Simulation summary

Q: What does optB88-vdW on rev-vdW-DF2 geometries give for an ordered monolayer of the phosphonic acid C18H39O3P (R-PO(OH)2 → RPO3H* + ½ H2, R = octadecyl) on adsorbate-free TiN(100) (grafting density 3.74 molecules/nm², 1 per simulation cell) (remark: this kind of calculation missed its lab check; such changes were mostly too negative; noisy by about 0.05 eV)?
A: The change in work function on coating is 0.41 eV.

Task: estimate the BEEF-vdW on rev-vdW-DF2 geometries result for an ordered monolayer of the amine C18H39N (R-NH2 → RNH2*, R = octadecyl) on bare Pt(111) (5 molecules per nm², 1 per cell) (remark: this kind of calculation missed its lab check; such changes were mostly too negative).
Answer: change in work function on coating -3.60 eV

Task: estimate the BEEF-vdW on rev-vdW-DF2 geometries result for an ordered monolayer of the phosphonic acid C4H11O3P (R-PO(OH)2 → RPO3H* + H*, R = butyl, H* on a surface anion) on pristine (110) surface of rutile SnO₂ (grafting density 2.33 molecules/nm², 1 per simulation cell) (remark: this kind of calculation missed its lab check; sensitive to the slab's thickness; such changes were mostly too negative; protons moved, so the layer isn't quite the equation's product).
Answer: change in work function on coating (the step in the vacuum level, with no band bending) -1.12 eV

Q: What does r2SCAN+rVV10 on rev-vdW-DF2 geometries give for an ordered monolayer of the thiol C4H10S (R-SH → RS* + H*, R = butyl, H* on a surface anion) on adsorbate-free AlN(101̄0) (grafting density 4.32 molecules/nm², 2 per simulation cell) (remark: this kind of calculation missed its lab check; such changes were mostly too negative)?
A: The change in work function on coating (the step in the vacuum level, with no band bending) is -0.31 eV.

Q: What does BEEF-vdW on rev-vdW-DF2 geometries give for an ordered monolayer of the thiol C2H6S (R-SH → RS* + ½ H2, R = ethyl) on bare Al(111) surface (grafting density 4.15 molecules/nm², 2 per simulation cell) (remark: this kind of calculation missed its lab check; such changes were mostly too negative; a thicker slab binds a little more weakly)?
A: The change in work function on coating is -0.85 eV.

Q: What does rev-vdW-DF2 give for an ordered monolayer of the aminosilane C14H16F17NSi (O-H* + R-SiMe2(NMe2) → O-SiMe2R* + HNMe2, R = 1H,1H,2H,2H-perfluorodecyl) on hydroxylated wurtzite ZnO(0001), with 5.6 bridging OH per nm² (grafting density 2.77 molecules/nm², 1 per simulation cell) (remark: this kind of calculation missed its lab check; the polar slab has an unscreened field; such changes were mostly too negative)?
A: The change in work function on coating (the step in the vacuum level, with no band bending) is 1.84 eV.

Task: estimate the rev-vdW-DF2 result for an ordered monolayer of the thiol C18H38S (R-SH → RS* + ½ H2, R = octadecyl) on bare Ru(0001) surface (grafting density 3.97 molecules/nm², 1 per simulation cell) (remark: this kind of calculation missed its lab check; such changes were mostly too negative).
Answer: change in work function on coating -1.54 eV

Q: What does optB88-vdW on rev-vdW-DF2 geometries give for an ordered monolayer of the thiol C6HF5S (R-SH → RS* + ½ H2, R = pentafluorophenyl) on adsorbate-free NiAl(110) (grafting density 4.33 molecules/nm², 2 per simulation cell) (remark: this kind of calculation missed its lab check; such changes were mostly too negative; noisy by about 0.05 eV)?
A: The change in work function on coating is 0.16 eV.